Computed values

Compound, Space group, System, Method, Remark, Result
Y2CI2, No. 164, "2D sheet, thickness of 3 layers", HSE12s+SOC, -, calculated smallest valence-to-conduction band gap at the same k-point 1.552 eV; hole conductivity effective mass (directional harmonic mean) 0.286 m0
NbMoAs4, P2/m, -, PBEsol, -, density of states within about 0.4 eV of the Fermi energy 0.360 states/eV per atom
TiMoAlC, P63mc, -, HSE06, -, density of states within about 0.4 eV of the Fermi energy 0.328 states/eV per atom
Zr3PdZn8 intermetallic, No. 8, "neutral vacancy on the Zn sublattice (VZn) (site 1 of 4), 36-atom supercell, referenced to the pure elements", r²SCAN, -, formation energy 0.96 eV
CaMgP2Se6, -, "neutral vacancy on the Se sublattice (VSe) in a sheet, simulation box of 30 atoms", r2SCAN-L, doubtful, E_vac − E_CBM 3.96 eV
Ca2Pt3Cu intermetallic, No. 166, "neutral vacancy on the Cu sublattice (VCu), simulation box of 24 atoms", r²SCAN, -, density of states within about 0.4 eV of the Fermi energy 0.475 states/eV per atom
Pt2AuAg8, C2/m, "(001) surface, 18.3 Å film", PBEsol, -, density of states within about 0.2 eV of the Fermi energy 0.325 states/eV per atom
CaMnGe2O7, C2, "neutral O vacancy (site 2 of 4), 33-atom cell", PBEsol, -, M_tot per cell 9 μ_B; highest spin magnetic moment among all atomic sites 2.750 μ_B
Ta2Co intermetallic, No. 140, "(100) facet, 6.1 Å slab", SG4, doubtful: it includes the strain energy of another functional's geometry, E_surf 3.33 J/m2
titanium germanide Ti2Ge, No. 129, "Zr incorporated on the Ti sublattice (ZrTi) (5-fold site), 1 in every 16 substituted", PBEsol, -, density of states within about 0.4 eV of the Fermi energy 0.874 states/eV per atom
Ga2AlPAs2, P3m1, "neutral As vacancy (site 3 of 4), 48-atom cell", mTASK, -, highest spin magnetic moment among all atomic sites 0.098 μ_B
Ga4BNP4, No. 8, -, PBEsol, -, transverse acoustic velocity v_T in polycrystalline form 3.879 km/s; Debye characteristic temperature from elastic data 505.5 K
Nb2Mo2S3Se5, No. 156, "Te incorporated on the Se sublattice (TeSe) (site 2 of 5), 1 in every 15 substituted", r2SCAN+rVV10, -, substitution energy E_sub 0.66 eV
tantalum tungsten molybdenum sulfide TaWMo3S10, No. 8, -, r2SCAN+D3(BJ), -, lattice parameter a 12.25 Å; b-axis length 3.210 Å; unit cell dimension c 14.32 Å; volumetric mass density 5.978 g/cm³; mean distance to the closest neighbouring atom 2.405 Å; β (conventional cell) 106.2 deg
Ge6SiC, No. 1, "neutral vacancy on the C sublattice (VC), simulation box of 32 atoms", AM05, -, density of states within about 0.4 eV of the Fermi energy 0.186 states/eV per atom
MgNi3 intermetallic, No. 115, "neutral Mg-on-Ni antisite (MgNi) (16-fold site), 24-atom host supercell, Mg-rich regime", PBEsol, -, formation energy -1.34 eV